Computed values

## Cu2O(100) with 5.6 bridging OH per nm² (a model of copper's native oxide), reaction O-H* + butanal → O-(butanal·H)*, 1.43 nm² cell
HSE06-D3(BJ)//r2SCAN+rVV10 results
remark: r2SCAN+rVV10 missed its lab check on barriers
activation barrier (from the adsorbed state): 1.52 eV
transition-state energy (relative to the separated reactants): 0.76 eV

## electron-induced dipolar dissociation of gaseous TaF(NH2) into TaF⁺ and NH2⁻
PBE0-D3(BJ)//ωB97X-D3(BJ) results
remark: not checked against measurements; a ground state's spin is unsure
thermochemical threshold energy at 0 K: 11.45 eV

## Ir in Fm-3m, free-standing 0.68 nm thick (110) film, 5 atomic layers, with 9.5 H atoms/nm² adsorbed in an ordered layer on the top face, 300 K, current along [001]
r2SCAN results
remark: not checked against measurements; magnetic here, unlike the bulk, perhaps spuriously; functionals differ widely on its moments
ballistic conductance per width (Fermi level shifted by -0.2 eV): 8.60 G₀/nm
ballistic conductance per width (Fermi level shifted by -0.1 eV): 8.83 G₀/nm
ballistic conductance per width (Fermi level shifted by +0.1 eV): 9.74 G₀/nm
ballistic conductance per width (Fermi level shifted by +0.2 eV): 10.3 G₀/nm

## cubic SiC (3C, F-43m) with 6.25% of the silicon atoms replaced by bismuth (3.0×10²¹ cm⁻³), regularly spaced neutral dopants, constrained to the pristine r2SCAN cell, no SO coupling
LAK on r2SCAN geometries results
remark: not checked against measurements
Fermi level above the conduction band edge (undoped host with as many electrons in rigid bands): 0.940 eV
density of states at the Fermi level (undoped host with as many electrons in rigid bands): 5.6e+21 per eV per cm³

## an N dangling bond (backed by two Si) near the interface of Si4O5N2 on Si(001), 3.7 Å into the amorphous Si4O5N2 from interface 2, Fermi level at the VBM of Si, against H2 molecules
r2SCAN results
remark: one site in one model; not checked against measurements
formation energy from the H-passivated site (charge -1): 2.45 eV

## gaseous Nb(O)H2, name: dihydridooxoniobium
PBE0-D3(BJ)//ωB97X-D3(BJ) results
remark: not checked against measurements
vertical ionization energy: 8.44 eV
vertical electron affinity: 0.97 eV
adiabatic electron affinity: 1.50 eV
anion vertical detachment energy: 1.96 eV

## clean Mo(110), W atom (in ClW; bonded to Cl, and to 4 Mo of the surface) of reacted WCl5 (split into ClW (on Mo) and 4 × Cl (on Mo)), surface coverage 0.89 nm⁻²
RPBE ΔSCF on r2SCAN+rVV10 geometries results
remark: its lab check passed, but had no case like this; its calibration, in a metal, may not carry over; other products may be lower; less sure for a transition metal in a compound
core-level W 4f7/2 binding energy (from the Fermi level, calibrated to one measured line): 30.95 eV

## Si(001) 2×1 surface without co-adsorbates, reaction Ga(C2H5)2* → GaC2H5* + H* + C2H4(g) (β-hydride elimination; the group's β H atom goes to a surface Si atom that is three or more bonds from its site) at the two atoms of one dimer (Si-Ga(C2H5)2 and Si-H), slab model with a 2.36 nm² lateral cell
r2SCAN+rVV10 results
remark: the surface rearranged as it relaxed
length of the new H-Si bond in the product: 1.49 Å

## Ge(100)-(2×1), with one Br on each dimer atom, etch step (*Ge)2GeBr2 → the surface without it + GeBr2(g) (GeBr2 leaving; once the site has reacted with 1 Br2), 1.28 nm² cell
r2SCAN+rVV10 results
remark: includes the strain of a crowded layer
zero-point correction to the reaction energy (to the separated products): -0.06 eV

## CCC* dissociation into C2* and C* on the Al-terminated RuAl(100) surface
harmonic transition-state theory on optB88-vdW//rev-vdW-DF2 results
remark: the same calculation in rev-vdW-DF2 missed its lab check on barriers
log10 of the forward rate constant in s⁻¹ (200 °C): -1.9
log10 of the forward rate constant in s⁻¹ (300 °C): 0.7
log10 of the forward rate constant in s⁻¹ (400 °C): 2.5
log10 of the backward rate constant in s⁻¹ (300 °C, per site at unit coverages): 1.0

## gaseous RuH(PF3)4⁻, singlet, anion of: hydridotetrakis(trifluorophosphine)ruthenium
ωB97X-D3(BJ) results
Hirshfeld charge on the Ru atom: -0.13 e
Hirshfeld charge on the H atom: -0.08 e
least positive Hirshfeld charge on one trifluorophosphine ligand: -0.21 e
most positive Hirshfeld charge on one trifluorophosphine ligand: -0.15 e

## CHC adlayer on the Al-terminated Al3Ta(110) surface, slab area 1.4 × 10⁻¹⁴ cm² per cell
rev-vdW-DF2 results
remark: the surface itself rearranges; a forced packing, past saturation
work function (12.9 per nm²): 2.28 eV
mean Bader charge per adsorbate (12.9 per nm²): -1.52 e

## single Co atom adsorbed on Pt(111)
r2SCAN+rVV10 results
distance to the nearest Pt atom (at the easiest hop's saddle): 2.37 Å
height above the clean surface's outermost atom (at the easiest hop's saddle): 1.81 Å
Bader charge (at the easiest hop's saddle): 0.65 e
magnitude of its Hirshfeld spin moment (at the easiest hop's saddle): 2.45 μB

## InGaZnO4 (amorphous), O atom (bonded to 3 In and 1 Zn; 3.52 Å from the defect) at an O vacancy (charge +2; the missing O was bonded to 1 In and 2 Ga; nearest metals Ga at 1.9 Å, Ga at 2.2 Å, In at 2.3 Å, Zn at 2.8 Å and Zn at 2.9 Å)
r2SCAN results
remark: such values missed their lab check; a learned potential made the glass; the sign means little, as η is near 1
quadrupole coupling C_Q of ¹⁷O: -2.60 MHz
field-gradient asymmetry η: 0.91

## the reaction Ir(EtCp)* → Ir(cyclo[C(CHCH3)CHCHCHCH])* + H* on Al/Ir-terminated IrAl(110)
optB88-vdW//rev-vdW-DF2 results
remark: the same calculation in rev-vdW-DF2 missed its lab check
activation barrier from the adsorbed reactant: 0.65 eV

## amorphous SiO2 surface with an OH density of 4.1 nm⁻², reaction O-[C3H9Si]* + AlEt3 → O-AlEt2* + [C3H9Si]Et (AlEt3 = triethylaluminium) at a full inhibitor layer of (dimethylamino)trimethylsilane (bound by SiMe3(NMe2) + H* → SiC3H9* + C2H7N; 2.8 per nm²), less one molecule per cell,, 1.45 nm² surface unit cell, gas-phase pressure of 10 Pa
transition-state theory on r2SCAN+rVV10 results
remark: not checked against measurements; one patch of a glass that a learned potential made; the slab has a lower form; with estimated vibrations
log10 of the prefactor of the reaction from the adsorbed state in s⁻¹ (250 °C): 13.0
log10 of the rate constant of the reaction from the adsorbed state in s⁻¹ (250 °C): -9.1

## gas-phase dissociative electron attachment e⁻ + InMePh → InMe⁻ + Ph
r2SCAN-D4//ωB97X-D3(BJ) results
remark: not checked against measurements
thermochemical threshold energy at 0 K: 1.18 eV

## hydrogenated amorphous SiC with 42 atomic percent hydrogen (simulated as Si40C44H60), reaction Si-Si + H2O → Si-OH + H-Si of one molecule with one Si-Si bond, one typical site, d(Si–Si) = 2.31 Å, attacked Si coordination 1 H + 2 C + 1 Si, leaving Si coordination 2 C + 2 Si, angles to the bond at the leaving atom 103°, 113°, 114°
transition-state theory on r2SCAN+rVV10 results
remark: not checked against measurements; the glass is a bond-switching model; other bonds change too; no tunnelling or back reaction
log10 of the prefactor in s⁻¹ (including the zero-point term, 900 °C): 12.4

## 4H-SiC in P6_3mc, No. 186, molybdenum substituting for silicon, at the k site of Si, total magnetic moment 0 μ_B for q = +2 and 1 μ_B for q = +1
r2SCAN results
remark: this method missed its lab check
transition level above valence band (+2/+1): 0.32 eV
transition level below conduction band (+2/+1): 2.29 eV

## the gas-phase dissociative ionization e⁻ + V(OMe)4 → V(OMe)3⁺ + OCH3 + 2 e⁻
ωB97M-V//ωB97X-D3(BJ) results
remark: not checked against measurements
thermochemical threshold energy at 0 K: 10.10 eV

## gaseous SnCl3I⁺, doublet, cation of: trichloroiodotin
ωB97X-D3(BJ) results
Hirshfeld charge on the Sn atom: 0.61 e
Hirshfeld charge on each Cl atom: -0.04 e
Hirshfeld charge on the I atom: 0.51 e
Hirshfeld spin population on the Sn atom: 0.02
lowest Hirshfeld spin population on one Cl atom: 0.00
highest Hirshfeld spin population on one Cl atom: 0.03

## amorphous-phase ZrF4, reaction Zr(acac)* + F* + Sn(acac)2(g) → Zr(acac)2* + SnF(acac)(g) at a top Zr atom (originally bonded to 6 F), periodic surface cell, 1.39 nm² in area
r2SCAN+rVV10 results
remark: not checked against measurements; a state may be metastable; crowded by its periodic images; one site of one small amorphous model
reaction energy of the ligand's uptake: -0.76 eV

## N dangling bond (backed by two Si) near the interface of Si3N4 on Si(001), 0.1 Å into the amorphous Si3N4 from interface 1, total charge 0, reaction: N• + H2 → N-H + H
r2SCAN results
remark: one path at one site in one model; the released atom ends up bonded, not free; a carrier stays in the bands, so the reacting atoms have another charge; not checked against measurements
forward barrier: 0.58 eV
reverse barrier: 1.34 eV
reaction energy (final less initial state): -0.76 eV

## TaSi2 in P6_222, No. 180, manganese substituting for tantalum
PBEsol on r2SCAN geometries results
magnetic moment of Mn: 0.4 μB